First-principles data

Within MACE-MPA-0 (machine-learned potential), the (001) surface of GaBi (P4/nmm) (4.7 Å film) is found to have an E$_{surf}$ of 0.12 J m⁻².

The neutral Ga vacancy (next to 1 Ga and 3 Se) in ordered GaSe$_{0.5}$S$_{0.5}$ (#164) (periodic cell with 32 atoms) was studied in PBE+D3(BJ) (remark: doubtful: the moment doesn't fit the electron count, so bands are partly filled on this k-mesh), where its total magnetic moment per cell equals 0.778 Bohr magnetons and its maximum local spin moment equals 0.122 Bohr magnetons.

Within PBEsol, ordered InAl$_{0.5}$Ga$_{0.5}$O$_{3}$ (#146) is found to have a mean atomic volume of 10.9 Å³ per atom.

Within r²SCAN, Sb substituting for Sn in PbSnF4 (C2221) (1 in 4) is found to have a maximum local spin moment of 0.261 Bohr magnetons.